Computed values

When CGeV3 (Cmcm, no. 63) is calculated with r2SCAN, the G-modulus is 106 GPa and the elastic modulus is 272 GPa.
When As8Ni3Zr4 (P-4m2, no. 115) is calculated with r2SCAN, the G-modulus is 64 GPa and the elastic modulus is 166 GPa.
When ordered Ga0.25Al0.75P (P-43m, no. 215) is calculated with r2SCAN, the G-modulus is 53 GPa and the elastic modulus is 133 GPa.
When thiospinel MnS4Sc2 is calculated with r2SCAN, the G-modulus is 30 GPa and the elastic modulus is 79 GPa.